Simulation summary

amorphous In-Zn oxide (In:Zn = 1:1), Zn atom (bonded to 4 O and 1 H; to 5 O without the defect; 2.21 Å from the defect) at an O vacancy holding two H (charge 0; as two H on metals; the missing O was bonded to 2 In and 2 Zn; nearest metals Zn at 2.0 Å, In at 2.1 Å, Zn at 2.5 Å, In at 2.7 Å and In at 3.4 Å) by HSE06 on r2SCAN geometries (remark: such values missed their lab check; a learned potential made the glass; the structure isn't a minimum in HSE06) → quadrupole coupling C_Q of ⁶⁷Zn 21.2 MHz
a-Ga-Zn-O (cation ratio Ga:Zn = 1:5), Zn atom (neighbours O at 1.96, 1.97 and 2.15 Å; H at 1.65 Å; nearest metal Zn at 2.80 Å; 1.65 Å from the defect) at an O vacancy holding one H (charge -1; as H on metal; the missing O was bonded to 4 Zn; nearest metals Zn at 1.6 Å, Zn at 1.8 Å, Zn at 2.1 Å, Zn at 2.3 Å and Zn at 3.1 Å) by HSE06 on r2SCAN geometries (remark: such values missed their lab check; a learned potential made the glass; it may ionize in a larger cell; metals trap two of the electrons, and in HSE06 such forms are almost never as stable as charge +1) → quadrupole coupling C_Q of ⁶⁷Zn 25.5 MHz, field-gradient asymmetry η 0.74
a-In-Zn-O (cation ratio In:Zn = 1:2), Zn atom (bonded to 4 O; 3.62 Å from the defect) at an O vacancy holding two H (charge +2; as one H on metal and a hydroxyl; the missing O was bonded to 1 In and 3 Zn; nearest metals Zn at 1.9 Å, Zn at 2.0 Å, In at 2.2 Å, Zn at 2.2 Å and Zn at 2.8 Å) by LAK on r2SCAN geometries (remark: such values missed their lab check; a learned potential made the glass) → quadrupole coupling C_Q of ⁶⁷Zn -9.8 MHz
a-Ga-Zn-O (cation ratio Ga:Zn = 1:1), Zn atom (bonded to 4 O; 3.61 Å from the defect) at an O vacancy (charge +2; the missing O was bonded to 3 Ga; nearest metals Ga at 1.8 Å, Ga at 1.8 Å, Ga at 2.3 Å, Zn at 3.3 Å and Zn at 3.4 Å) by LAK on r2SCAN geometries (remark: such values missed their lab check; a learned potential made the glass; includes a lasting rearrangement of the glass; the sign means little, as η is near 1) → quadrupole coupling C_Q of ⁶⁷Zn 21.9 MHz
a-Ga-Zn-O (cation ratio Ga:Zn = 1:2), Zn atom (bonded to 4 O; 2.31 Å from the defect) at an O vacancy (charge 0; the missing O was bonded to 1 Ga and 3 Zn; nearest metals Zn at 1.6 Å, Zn at 1.7 Å, Ga at 1.8 Å, Zn at 2.3 Å and Zn at 3.5 Å) by HSE06 on r2SCAN geometries (remark: such values missed their lab check; a learned potential made the glass) → quadrupole coupling C_Q of ⁶⁷Zn 29.2 MHz
amorphous phase of In-Ga-Zn-O with 3:1:1 cation stoichiometry, Zn atom (bonded to 4 O; 3.67 Å from the defect) at an O vacancy with one H 3.6 Å away (charge -1; as H on metal; the missing O was bonded to 2 In and 1 Zn; the metals nearest to the vacant site are In at 1.6 Å, In at 2.1 Å, In at 2.2 Å, Zn at 2.6 Å and Zn at 3.1 Å) by HSE06 on r2SCAN geometries (remark: such values missed their lab check; a learned potential made the glass; it may ionize in a larger cell; metals trap two of the electrons, and in HSE06 such forms are almost never as stable as charge +1) → quadrupole coupling C_Q of ⁶⁷Zn 20.0 MHz
a-Ga-Zn-O (cation ratio Ga:Zn = 2:1), Zn atom (bonded to 4 O; 3.36 Å from the defect) at an O vacancy with one H 3.4 Å away (charge +1; as H on metal; the missing O was bonded to 2 Ga and 1 Zn; the metals nearest to the vacant site are Ga at 1.7 Å, Ga at 2.0 Å, Zn at 2.1 Å, Ga at 3.3 Å and Zn at 3.4 Å) by HSE06 on r2SCAN geometries (remark: such values missed their lab check; a learned potential made the glass) → quadrupole coupling C_Q of ⁶⁷Zn -27.8 MHz
a-In-Zn-O (cation ratio In:Zn = 1:5), Zn atom (bonded to 4 O at 1.96 to 2.05 Å), pristine structure from quench run 4 by HSE06 on r2SCAN geometries (remark: such values missed their lab check; a learned potential made the glass) → quadrupole coupling C_Q of ⁶⁷Zn -17.6 MHz